## Nb6CN2 (P312), O_N (site 2 of 2), 1 in 6
DFT-r2SCAN results
substitution energy: -1.04 eV

## W2S3Te (P2/m), sheet, 2 layers
r2SCAN+D3(BJ) results
electron effective mass: 0.56 m_e

## barium tetrafluorobromate (BaBr2F8) (I-4), S_F (site 2 of 4), 1 in 32
MS1 results
remark: doubtful: it includes the strain energy of another functional's geometry
substitution energy: 3.63 eV

## Rh8La3Sr (R3m), neutral Sr_La (next to 1 La, 12 Rh and 3 Sr), 36-atom cell
DFT-r2SCAN results
mean outward shift of the defect site's first shell of neighbours: 0.014 Å
largest shift of a host atom: 0.056 Å

## InLa3Mg2 (P4/mmm), (110) surface, 8.3 Å film
HISS results
remark: doubtful: it includes the strain energy of another functional's geometry
surface energy: 0.83 J/m2

## Pd8Si2P (C2/m), (110) surface, 11.6 Å film
HSEsol results
work function: 4.58 eV

## In2ZrF6 (P-3m1), Tl substituting for In, 25% Tl
r2SCAN+rVV10 results
lattice constant a: 6.077 Å
lattice constant c: 4.800 Å
mean distance from the doped site to its 3 nearest neighbours: 2.710 Å
change in volume per atom: -2.710 %

## Ga5AgMg4 (P4/mmm)
DFT-r2SCAN results
remark: doubtful
density of states within about 0.2 eV of the Fermi level: 0.295 states/eV per atom